Calculated properties

Calculations on Mn₂PdSc₃ (space group P4/mmm) with HSE yield a cell volume per atom of 19.7 Å³/atom. With HSE, we obtain for Rb4Au4Se2TeS (space group Imm2) a max. Γ phonon freq. (computed cell) of 325.1 cm⁻¹ and an energy relative to the composition-weighted average of Rb₂Au₂SeTe and Rb₂Au₂SeS in their Amm2 forms of 1.863 meV/atom.